Computed values

[r2SCAN] Sr2IrN2 in I4/mmm: volume = 19 Å³ per atom
[r2SCAN] La2Os3Al in R-3m: calculated band gap E_g = 0.0 eV